{"formula": "reconstructed clean monoclinic HfO2(001) after O → 2 F replacement at a density of 8.5 per nm²", "case": "recoil ejection of F from the surface, one trajectory with 16.88 eV imparted along the outward normal to F lying 2.54 Å below the uppermost atom and held to the surface by 3 F-Hf bonds, 1.06 nm² surface cell at 0 K", "xc": "r²SCAN molecular dynamics", "out-of-plane kinetic energy of the fluorine atom at 45.11 fs [eV]": 1.81, "out-of-plane kinetic energy of the fluorine atom at 58.26 fs [eV]": 1.36, "out-of-plane kinetic energy of the fluorine atom at 72.76 fs [eV]": 1.14, "out-of-plane kinetic energy of the fluorine atom at 88.09 fs [eV]": 1.06}
{"formula": "rearranged form of fluorinated wurtzite ZnO(10-10), with F", "case": "recoil ejection of F from the surface, one trajectory with 7.238 eV imparted along the outward normal to F lying 1.93 Å below the uppermost atom and held to the surface by 3 F-Zn bonds, 1.34 nm² surface cell at 0 K", "xc": "r²SCAN molecular dynamics", "out-of-plane kinetic energy of the fluorine atom at 6.35 fs [eV]": 6.80, "out-of-plane kinetic energy of the fluorine atom at 13.07 fs [eV]": 5.66, "out-of-plane kinetic energy of the fluorine atom at 19.28 fs [eV]": 4.46, "out-of-plane kinetic energy of the fluorine atom at 27.92 fs [eV]": 3.09, "out-of-plane kinetic energy of the fluorine atom at 38.43 fs [eV]": 1.99, "out-of-plane kinetic energy of the fluorine atom at 49.03 fs [eV]": 1.43}
{"formula": "surface obtained by adding 0.8 F atoms per nm² to bare Al(100)", "case": "recoil ejection of F from the surface, outward normal impulse on an outermost fluorine atom bound to the surface via 2 aluminum neighbors, recoil energy 5.873 eV, one trajectory in a 1.27 nm² simulation cell at 0 K", "xc": "r²SCAN molecular dynamics", "remark": "the fragment may still share charge with the slab where its flight was stopped", "out-of-plane kinetic energy of the fluorine atom at 7.15 fs [eV]": 5.05, "out-of-plane kinetic energy of the fluorine atom at 15.15 fs [eV]": 3.77, "out-of-plane kinetic energy of the fluorine atom at 22.84 fs [eV]": 2.84, "out-of-plane kinetic energy of the fluorine atom at 33.65 fs [eV]": 2.01, "out-of-plane kinetic energy of the fluorine atom at 46.44 fs [eV]": 1.50, "out-of-plane kinetic energy of the fluorine atom at 58.4 fs [eV]": 1.27}